Crystal	Case	Method	Remark	Dissociation energy at 0 K [eV]
gas-phase dissociation ScH(NHMe)2⁺ (rearranged) → ScH(NHMe)⁺ + NHMe	-	ωB97M-V//ωB97X-D3(BJ)	not checked against measurements	3.45
gas-phase fragmentation of the ClF⁻ anion to Cl⁻ and atomic F	-	ωB97M-V//ωB97X-D3(BJ)	not checked against measurements	1.42
the gas-phase dissociation Al(OEt)3⁻ → Al(OEt)2 + OEt⁻	-	ωB97M-V//ωB97X-D3(BJ)	not checked against measurements	3.41
the gas-phase dissociation Ni(EtCp)(OH)⁻ → Ni(OH) + EtCp⁻	-	ωB97M-V//ωB97X-D3(BJ)	not checked against measurements; the double hybrid and the other functionals disagree	2.77
the gas-phase dissociation SiH(NsBu2)⁺ → Si(NsBu2)⁺ + H	-	ωB97M-V//ωB97X-D3(BJ)	not checked against measurements	1.26
gas-phase dissociation IrCp(N2)⁻ → Ir(N2) + Cp⁻	-	ωB97M-V//ωB97X-D3(BJ)	not checked against measurements	2.81
gas-phase reaction ZnClI⁻ → ZnI + Cl⁻	-	ωB97M-V//ωB97X-D3(BJ)	not checked against measurements	1.97
the gas-phase dissociation Sn(OH)(acac)⁻ → Sn(OH)⁻ + acac	acac: acetylacetonato	ωB97M-V//ωB97X-D3(BJ)	not checked against measurements	3.67
gas-phase dissociation CuCp(N2)⁺ → CuCp⁺ + N2	-	ωB97M-V//ωB97X-D3(BJ)	not checked against measurements; a structure keeps a stray imaginary mode	0.93
gas-phase dissociation AlH2(iBu)⁻ → AlH2 + iBu⁻	-	ωB97M-V//ωB97X-D3(BJ)	not checked against measurements	3.46
the gas-phase dissociation RhCp(C2H4)⁻ → Rh(C2H4)⁻ + Cp	-	ωB97M-V//ωB97X-D3(BJ)	not checked against measurements; spin-contaminated	3.87
gas-phase reaction CF3⁻ → CF2 + F⁻	-	ωB97M-V//ωB97X-D3(BJ)	not checked against measurements	2.03
gas-phase dissociation GeH2(C2H4)⁻ (rearranged) → GeH(C2H4) + H⁻	-	ωB97M-V//ωB97X-D3(BJ)	not checked against measurements	2.47
gas-phase dissociation SiH(NEt2)2⁻ → SiH(NEt2)⁻ + NEt2	-	ωB97M-V//ωB97X-D3(BJ)	not checked against measurements	3.22
the gas-phase dissociation TaCl4(SMe)⁺ → TaCl4⁺ + SMe	-	ωB97M-V//ωB97X-D3(BJ)	not checked against measurements	1.09
the gas-phase dissociation W(O)Me⁺ → WO + CH3⁺	-	ωB97M-V//ωB97X-D3(BJ)	not checked against measurements; a ground state's spin is unsure	4.83
Br⁺ elimination from TaClBr2⁺ in vacuum to yield TaClBr	-	ωB97M-V//ωB97X-D3(BJ)	not checked against measurements; a ground state's spin is unsure	8.36
gas-phase dissociation RhCp(CO)(PF3)⁺ → RhCp(CO) + PF3⁺	-	ωB97M-V//ωB97X-D3(BJ)	not checked against measurements; a ground state's spin is unsure	6.33
anion fragmentation (V(OH)4⁻ → V(OH)3 + OH⁻, gas phase)	-	ωB97M-V//ωB97X-D3(BJ)	not checked against measurements	3.57
gas-phase dissociation tBu-dad⁺ → (CH3)2CNCHCHNC(CH3)3⁺ (rearranged) + CH3	parent molecule: 1,4-di-tert-butyl-1,4-diazabutadiene	ωB97M-V//ωB97X-D3(BJ)	not checked against measurements; the ion is at best metastable	-0.15
the gas-phase dissociation In(allyl)3⁻ → In(allyl)2⁻ + allyl	-	ωB97M-V//ωB97X-D3(BJ)	not checked against measurements	1.05
gas-phase dissociation HfCpMe⁺ → HfCp⁺ + CH3	-	ωB97M-V//ωB97X-D3(BJ)	not checked against measurements; a ground state's spin is unsure; spin-contaminated	3.02
gas-phase fragmentation of precursor ion Si(NCO)4⁺ to product ion Si(NCO)3⁺ and neutral NCO	-	ωB97M-V//ωB97X-D3(BJ)	not checked against measurements	1.59
gas-phase dissociation CF3CF=CHF⁻ → CF3CCHF + F⁻	parent molecule: (Z)-1,2,3,3,3-pentafluoropropene	ωB97M-V//ωB97X-D3(BJ)	not checked against measurements; the ion is twisted about the double bond; the ion is at best metastable	1.89
gas-phase dissociation AlH(iBu)⁺ → Al(iBu) + H⁺	-	ωB97M-V//ωB97X-D3(BJ)	not checked against measurements	9.39
gas-phase reaction ZrCl2Br⁻ → ZrCl2 + Br⁻	-	ωB97M-V//ωB97X-D3(BJ)	not checked against measurements; a ground state's spin is unsure; spin-contaminated	2.74
the gas-phase dissociation PMe2(NCO)⁻ (in loosely held pieces) → PMe2⁻ + NCO	-	ωB97M-V//ωB97X-D3(BJ)	not checked against measurements; the ion is at best metastable; a dipole-bound anion wouldn't show in this basis	3.29
gas-phase dissociation InMe2(acac)⁺ → InMe2⁺ + acac	acac: acetylacetonato	ωB97M-V//ωB97X-D3(BJ)	not checked against measurements	2.06
fragmentation of gaseous WOBr2⁺ to WBr2⁺ and a neutral O atom	-	ωB97M-V//ωB97X-D3(BJ)	not checked against measurements	6.89
AlH(PH3)⁻ formation by gas-phase elimination of atomic H from AlH2(PH3)⁻	-	ωB97M-V//ωB97X-D3(BJ)	not checked against measurements	2.98
the gas-phase dissociation CuCl(NH2)⁺ (rearranged) → Cu(NH2) + Cl⁺	-	ωB97M-V//ωB97X-D3(BJ)	not checked against measurements; the double hybrid and the other functionals disagree	7.44
bond cleavage in isolated CuCl⁻ to give Cu + Cl⁻	-	ωB97M-V//ωB97X-D3(BJ)	not checked against measurements	1.49